Simulation summary

NiWP$_{2}$ [P6$_{3}$/mmc] by PET-OMat-S (machine-learned potential) => mean atomic volume 14 Å3/atom